Computed values

HSE06 predicts that Ba2PtCu (R3m) (remark: doubtful) has an average Fermi velocity of 4.187 10⁵ m/s.
r2SCAN+SOC predicts that TiTaWAl (#216) has an average Fermi velocity of 1.715 10⁵ m/s.
LDA gives Hf2FeIn (#123) (remark: doubtful) an average Fermi velocity of 2.192 10⁵ m/s.
optB88-vdW predicts that La2IrAg (#166) has an average Fermi velocity of 3.927 10⁵ m/s.